Calculated properties

amorphous SiO2 with 4.1 OH per nm², reaction O-[C4H12NSi]* + Ru(acac)3 → O-Ru(acac)2* + [C4H12NSi]acac (Ru(acac)3 = tris(acetylacetonato)ruthenium) at a full inhibitor layer of bis(dimethylamino)dimethylsilane (bound by SiMe2(NMe2)2 + H* → SiC4H12N* + C2H7N; 2.1 per nm²), less one molecule per cell,, 1.45 nm² cell, gas at 10 Pa by transition-state theory on r2SCAN+rVV10 (remark: not checked against measurements; one patch of a glass that a learned potential made; the reference layer relaxed to a lower form; the slab has a lower form; with estimated vibrations) → log10 of the net turnover frequency in s⁻¹ at 150 °C, neglecting competing reactions -32.6, log10 of the net turnover frequency in s⁻¹ at 250 °C, neglecting competing reactions -27.3, log10 of the net turnover frequency in s⁻¹ at 350 °C, neglecting competing reactions -23.7